First-principles data

According to PBEsol on HSE06 geometries, the F(O)–Zr(Hf) pair in monoclinic HfO2 [P2_1/c, no. 14] (charge 0, spin 1/2, on the O site with 3 Hf at a mean 2.08 Å, about C1 symmetry, nucleus: F with 2 Hf at 2.10 to 2.25 Å and 1 Zr at 2.22 Å, part of the defect, 2.22 Å from the atom with the most spin) has an atomic spin population (Voronoi partitioning) of 0.045 electrons. At the r²SCAN on HSE06 geometries level, the point defect Ga(P) in cubic InP [F-43m, no. 216] (charge +3, spin 1/2, about Cs symmetry, nucleus: In with 4 P at 2.53 to 2.63 Å, 3.66 Å from the atom with the most spin, mean of 2 alike) (remark: this charge is never the stable one) shows an atomic spin population (Voronoi partitioning) of 0.003 electrons. At the r²SCAN on HSE06 geometries level, the Au(Si)–Fe(i) pair in diamond cubic Si (charge -1, spin 2, about Cs symmetry, nucleus: Si with 4 Si at 2.33 to 2.43 Å and 1 Fe at 2.41 Å, 2.41 Å from the atom with the most spin, mean of 2 alike) (remark: the ground state is unsure) shows an atomic spin population (Voronoi partitioning) of 0.066 electrons. According to r²SCAN on HSE06 geometries, the point defect Tc(Sn) in tetragonal rutile SnO2 (charge +1, spin 1, about C2h symmetry, nucleus: Sn with 6 O at 2.05 to 2.13 Å, 3.74 Å from the atom with the most spin, mean of 2 alike) has an atomic spin population (Voronoi partitioning) of 0.004 electrons. At the r²SCAN on HSE06 geometries level, La on Hf's site next to Ta on Hf's site in HfZrO4 [Pc] (polar orthorhombic phase, Hf and Zr in alternate (001) planes, charge -1, spin 1/2, about C1 symmetry, nucleus: La with 8 O at 2.22 to 2.96 Å, part of the defect, 3.79 Å from the atom with the most spin) shows an atomic spin population (Voronoi partitioning) of 0.007 electrons. At the DD-PBE0 on HSE06 geometries level, Ir on Zr's site in monoclinic ZrO2 [P21/c] (charge -2, spin 1/2, about C1 symmetry, nucleus: Zr with 7 O at 2.05 to 2.34 Å, 3.63 Å from the atom with the most spin) (remark: this charge is never the stable one) shows an atomic spin population (Voronoi partitioning) of 0.008 electrons. According to r²SCAN on HSE06 geometries, the point defect Pd(Si) in zinc blende SiGe (an ordered alloy, charge -1, spin 1/2, about C1 symmetry, nucleus: Si with 4 Ge at 2.40 to 2.41 Å, 3.79 Å from the atom with the most spin) (remark: not the lowest state that a search found; the ground state is unsure; sensitive to the k-mesh) has an atomic spin population (Voronoi partitioning) of 0.045 electrons. At the r²SCAN on HSE06 geometries level, the Mg(B)–H(i) pair in c-BN (charge +1, spin 1/2, about Cs symmetry, nucleus: N with 3 B at 1.52 Å and 1 Mg at 1.86 Å, with the most spin) (remark: probably depends on the cell's size) shows an atomic spin population (Voronoi partitioning) of 0.223 electrons. According to HSE06 hybrid DFT, the Mo(In)–F(i) pair in bixbyite In2O3 [Ia-3, no. 206] (charge +1, spin 1/2, on the In site with 6 O at a mean 2.19 Å, about C1 symmetry, nucleus: F with 1 Mo at 2.07 Å, 2 In at 2.21 to 2.37 Å and 2 O at 2.30 to 2.36 Å, part of the defect, 2.07 Å from the atom with the most spin) has an atomic spin population (Voronoi partitioning) of 0.018 electrons and a p-projected spin magnetization within the atom's PAW sphere of 0.003 electrons. According to HSE06 hybrid DFT, the Be(Si)–Ti(Si) pair in 4H-SiC (4H polytype, charge 0, spin 1, on the hexagonal site of Si and the quasi-cubic site of Si, about Cs symmetry, nucleus: Ti with 4 C at 1.99 to 2.06 Å, part of the defect, 4.33 Å from the atom with the most spin) has an atomic spin population (Voronoi partitioning) of 0.101 electrons, a site-projected net spin of s character (PAW sphere) of 0.003 electrons, a p-projected spin magnetization within the atom's PAW sphere of 0.011 electrons and a d-projected spin magnetization within the atom's PAW sphere of 0.093 electrons. According to HSE06 hybrid DFT, the Zr(La)–V(O) pair in A-La2O3 (charge 0, spin 1/2, on the O site with 4 La at a mean 2.39 Å, about Cs symmetry, nucleus: La with 7 O at 2.37 to 2.88 Å, 3.62 Å from the atom with the most spin, mean of 2 alike) (remark: this charge is never the stable one) has an atomic spin population (Voronoi partitioning) of 0.041 electrons, a p-projected spin magnetization within the atom's PAW sphere of 0.001 electrons, a d-projected spin magnetization within the atom's PAW sphere of 0.017 electrons and a f-orbital spin population in the atom's PAW sphere of 0.006 electrons. At the PBEsol on HSE06 geometries level, the point defect Nb(Ga) in zinc blende GaP [F-43m, no. 216] (charge +1, spin 1/2, about D2d symmetry, nucleus: Ga with 4 P at 2.35 to 2.38 Å, 3.91 Å from the atom with the most spin, mean of 8 alike) shows an atomic spin population (Voronoi partitioning) of 0.016 electrons.